Simulation summary

1. monoclinic zirconium dioxide (P21/c, no. 14), Cl replacing O neighboring Hf replacing Zr: HSE06 (remark: Cl_O–Hf_Zr(+3) has rearranged away from the named sites; the host may rearrange around Cl_O–Hf_Zr(+3)) transition level ε(3+/+) measured from the VBM 0.56 eV, transition level ε(3+/+) measured down from the CBM 4.65 eV
2. orthorhombic platinum digermanide (PtGe2) (Pnnm, no. 58), isolated Si impurity: r2SCAN (remark: it replaces Ge) solution energy at the solubility limit 0.24 eV, relaxation volume ΔV_rel -2.3 Å³ per solute atom